First-principles data

| formula | symmetry | system | method | remark | result |
|---|---|---|---|---|---|
| K4SnO4 | P-1 | (-113) surface, ending in O over K, from the bulk band edges | hybrid DFT (HSE06) | - | valence band maximum below the vacuum level 5.14 eV |
| V9O17 | P-1, No. 2 | (01-1) surface, terminated by VO2 over O and V and, on the other side, terminated by O over VO2 | DFT (r2SCAN) | - | average surface energy of the two slab faces 1.12 J m-2; mean direction-averaged surface stress (tensile positive) -1.1 N/m |
| Nb4NiP | P4/mcc, No. 124 | (100) surface, terminated by P over Nb | DFT (r2SCAN) | - | work function 4.45 eV |
| Pb5Ti5O14 | P1, No. 1 | Va_O, 1a position (0.8, 0.89, 0.59), optimal growth conditions for forming this defect | r²SCAN with HSE06 band edges | further charges may be stable | defect formation energy E^f for a mid-gap Fermi level 2.43 eV |
| C4H4CdN4O6 | P21/c | (100) surface, ending in half a plane of O over N, O, O, O, H, H, half a plane of O and H, from the bulk band edges | hybrid DFT (HSE06) | - | electron affinity (EA) 4.37 eV |
| monoclinic double perovskite Sr2CaMoO6 | - | Mo_Ca | r²SCAN with HSE06 band edges | further charges may be stable | spectral width of the emission at T = 300 K (h⁺ capture, initial q = +3) 0.62 eV |
| monoclinic HfO2 | P21/c | interstitial Au | DD-RSH-CAM | further charges may be stable | ZPL position for electron capture by a center of charge +2 4.08 eV; Franck-Condon shift d_FC for capture of an electron by a center of charge +2 1.64 eV; emission peak energy for radiative electron capture in charge state +2 2.43 eV; 300 K emission peak width (FWHM) for capture of a CBM electron by the +2 charge state 0.82 eV |
| SiAsTe3 | R-3, No. 148 | (10-17) surface, terminated by Te over Te (out of SiTe), Si (out of SiTe), As, Te and Te, from the bulk band edges | hybrid DFT (HSE06) | - | electron affinity (EA) 4.01 eV |
| CsSeCN | Pnma, No. 62 | (001) surface, terminated by Se over Cs, from the bulk band edges | hybrid DFT (HSE06) | - | electron affinity (EA) 0.83 eV |
| V3(P2S6)2 | C2 | (101) surface, ending in half a plane of S over 2 P, half a plane of S and V3S8 | r²SCAN+rVV10 | - | surface energy 0.59 J m-2 |
| PN2H | P212121 | (001) surface, ending in H over N and P, from the bulk band edges | hybrid DFT (HSE06) | - | electron affinity (EA) 1.60 eV |
| trigonal Te | P3121, No. 152 | I_Te, growth conditions giving the lowest defect formation energy | r²SCAN+rVV10 with HSE06 band edges | further charges may be stable | E_f(q = +1, E_F = E_VBM) 1.11 eV; E_f(q = 0, E_F = E_VBM) 1.72 eV; E_f(q = -1, E_F = E_VBM) 2.61 eV |